Formula, Case, Theory, Remark, Thermochemical threshold energy at 0 K [eV]
gas-phase dissociative ionization e⁻ + C6H5Br → C6H4Br (SMILES Brc1[c]cccc1) + H⁺ + 2 e⁻, parent molecule: bromobenzene, ωB97M-V//ωB97X-D3(BJ), -, 18.34
electron-impact cracking of SiF3O gas to SiF3⁺ + O + 2e⁻, -, CCSD(T)//ωB97X-D3(BJ), not checked against measurements, 14.02
reaction GaHCl(g) + e⁻ → GaH⁻(g) + Cl(g), -, B2GP-PLYP-D3(BJ)//ωB97X-D3(BJ), not checked against measurements, 2.86
the gas-phase dissociative electron attachment e⁻ + Rh(OAc) → Rh⁻ + OAc, -, PBE0-D3(BJ)//ωB97X-D3(BJ), not checked against measurements; an atom's spin-orbit lowering may be too small, 2.47
gas-phase dissociative electron attachment e⁻ + Hf(vinyl)(OMe)3 → Hf(OMe)3 + C2H3⁻, -, r2SCAN-D4//ωB97X-D3(BJ), not checked against measurements, 3.01
gas-phase dissociative ionization e⁻ + AlH2(iPr) → AlH2 + iPr⁺ + 2 e⁻, -, B2GP-PLYP-D3(BJ)//ωB97X-D3(BJ), not checked against measurements, 10.30
the gas-phase ion-pair formation e⁻ + BH2(CO) → BH2⁻ + CO⁺ + e⁻, -, CCSD(T)//ωB97X-D3(BJ), not checked against measurements; a ground state's spin is unsure, 15.83
"ionizing electron–TiCl(OH)3 collision in the gas phase that yields the TiCl(OH)2 cation, a neutral OH fragment and 2 free electrons", -, PBE0-D3(BJ)//ωB97X-D3(BJ), not checked against measurements, 12.27
gas-phase ion-pair formation e⁻ + GeMeI2 → GeMeI⁺ + I⁻ + e⁻, -, CCSD(T)//ωB97X-D3(BJ), not checked against measurements, 6.93
gas-phase dissociative electron attachment e⁻ + ZrCl2(OMe) → ZrCl2 + OCH3⁻, -, CCSD(T)//ωB97X-D3(BJ), not checked against measurements, 3.87
electron-induced ion-pair dissociation of gaseous AlCl2(OH2) into H2O⁺ and AlCl2⁻, -, CCSD(T)//ωB97X-D3(BJ), not checked against measurements, 11.01
gas-phase dissociative electron attachment e⁻ + SrMe2 → SrMe⁻ + CH3, -, r2SCAN-D4//ωB97X-D3(BJ), not checked against measurements, 1.05
electron-impact cracking of SnClBr2 gas to SnBr2⁺ + Cl + 2e⁻, -, PBE0-D3(BJ)//ωB97X-D3(BJ), not checked against measurements, 11.39
the gas-phase dissociative electron attachment e⁻ + SiF3(dmae) → SiF3⁻ + dmae, dmae: 2-dimethylaminoethoxo, B2GP-PLYP-D3(BJ)//ωB97X-D3(BJ), not checked against measurements, 3.32
the gas-phase dissociative ionization e⁻ + TiCl3(OEt) → TiCl2(OEt)⁺ + Cl + 2 e⁻, -, r2SCAN-D4//ωB97X-D3(BJ), not checked against measurements, 12.04
Mg atom loss on electron ionization of gas-phase Mg(O2CH) (giving rearranged O2CH⁺ + 2e⁻), -, CCSD(T)//ωB97X-D3(BJ), not checked against measurements, 11.26
"dissociative electron ionisation of an isolated ClF2 molecule giving neutral ClF, F⁺ and 2 outgoing electrons", -, CCSD(T)//ωB97X-D3(BJ), not checked against measurements, 17.92
gas-phase dissociative electron attachment e⁻ + SnHEt → SnH⁻ + C2H5, -, PBE0-D3(BJ)//ωB97X-D3(BJ), not checked against measurements, 0.83
Cl⁻ + YCl2(CO)⁺ ion-pair channel of gas-phase YCl3(CO) under electron impact, -, PBE0-D3(BJ)//ωB97X-D3(BJ), not checked against measurements, 8.01
dipolar dissociation (DD) of an isolated GeH3(NiPr2) molecule by electron impact to give GeH3⁻ and isomerized NiPr2⁺, -, ωB97M-V//ωB97X-D3(BJ), not checked against measurements, 6.38
electron-impact cracking of VO(NH2)2 gas to V(NH2)2⁺ + O + 2e⁻, -, PBE0-D3(BJ)//ωB97X-D3(BJ), not checked against measurements, 13.26
gas-phase ion-pair formation e⁻ + La(iPr-fmd) → La⁺ + iPr-fmd⁻ + e⁻, "iPr-fmd: N,N'-diisopropylformamidinato", ωB97M-V//ωB97X-D3(BJ), not checked against measurements; a ground state's spin is unsure; an atom's spin-orbit lowering may be too small, 8.03
Cl⁻ + B(OH)⁺ ion-pair channel of gas-phase BCl(OH) under electron impact, -, r2SCAN-D4//ωB97X-D3(BJ), not checked against measurements, 9.32
the gas-phase dissociative ionization e⁻ + SiH3(OPh) → SiH3 + OPh⁺ + 2 e⁻, -, ωB97M-V//ωB97X-D3(BJ), not checked against measurements, 12.52
gas-phase dissociative electron attachment e⁻ + GaMe2(O2CH) → GaMe2⁻ + O2CH, -, CCSD(T)//ωB97X-D3(BJ), not checked against measurements, 4.24
gas-phase dissociative ionization e⁻ + AlMeF2 → AlF2⁺ + CH3 + 2 e⁻, -, CCSD(T)//ωB97X-D3(BJ), not checked against measurements, 12.26
gas-phase dissociative ionization e⁻ + Ru(CO)3(PMe3) → Ru(CO)2(PMe3) + CO⁺ + 2 e⁻, -, r2SCAN-D4//ωB97X-D3(BJ), not checked against measurements, 16.00
Cl⁻ + SbO2⁺ ion-pair channel of gas-phase SbO2Cl under electron impact, -, PBE0-D3(BJ)//ωB97X-D3(BJ), not checked against measurements; a ground state's spin is unsure, 8.95
reaction HfOBr(g) + e⁻ → HfO⁻(g) + Br(g), -, r2SCAN-D4//ωB97X-D3(BJ), "not checked against measurements; includes a large, rough spin-orbit shift", 3.14
gas-phase dissociative ionization e⁻ + SnCl4(PMe3) → SnCl4⁺ + PMe3 + 2 e⁻, -, B2GP-PLYP-D3(BJ)//ωB97X-D3(BJ), not checked against measurements, 12.25
the gas-phase dissociative electron attachment e⁻ + MoO2S → MoO2 + S⁻, -, CCSD(T)//ωB97X-D3(BJ), not checked against measurements; some of this molecule's thresholds have a large triples correction, 2.24
reaction AlF2(NH2)(g) + e⁻ → AlF2(g) + NH2⁺(g) + 2e⁻, -, ωB97M-V//ωB97X-D3(BJ), not checked against measurements, 15.78